Calculated properties

ScBN2 (space group C2/m, #12), uniaxial strain ∥ [100]: +1%; r2SCAN; maximum first-shell N–neighbour separation r_max: 1.564 Å; mean transverse strain ε_trans: -0.378 %
ordered Ba1.5Sr0.5Ti2O5 (space group I4/mmm, #139); HSE06; calculated band gap E_g: 0.00 eV
ordered Nb2.5Ta0.5W2 (space group P4/mmm, #123); PBEsol; lowest zone-centre optic mode frequency (negative when imaginary): 41.75 cm^-1
SrMgZnSi2 (space group I-4); PET-OMat-S (machine-learned potential); bulk modulus K: 53 GPa
CaLaY2Te4 (space group P2/m, #10); TM; DOS within ~0.4 eV of E_F: 0.514 states/eV per atom
InAlNSb (space group P21/m); PBEsol; DOS within ~0.2 eV of E_F: 0.186 states/eV per atom; polycrystalline shear modulus in the Voigt-Reuss-Hill approximation: 23.18 GPa; VRH Young's modulus: 60.62 GPa; Voigt-Reuss-Hill Poisson ratio ν_VRH: 0.308; longitudinal sound velocity v_l (polycrystalline): 3.686 km/s; transverse elastic wave velocity in the polycrystal: 1.943 km/s
Ga6AlN3Sb4 (space group Imm2, #44); PET-OMAD-S (machine-learned potential); bulk modulus K: 81 GPa
Ni2In3 (space group P-3m1, #164), uniaxial strain ∥ [0001]: +2.4%; PBEsol (remark: doubtful); total energy per atom referenced to zero strain: 5.185 meV/atom
C12H12Cl4AuN2 (space group P-1, #2), pressurized to 1 GPa; rVV10; average volume per atom: 11.1 Å^3/atom
L12 AgCu3; HSE06; lowest zone-centre optic mode frequency (negative when imaginary): 122.6 cm^-1
Ti3Fe2Pd (space group P4/mmm, #123), +1% equibiaxial strain in (001); EAM (force field); total energy per atom referenced to zero strain: 0.348 meV/atom; ⟨σ_∥⟩ (tension positive): 0.412 GPa
CoB2PbO6 (space group R-3, #148); r2SCAN; ΔH_f: -1.88 eV/atom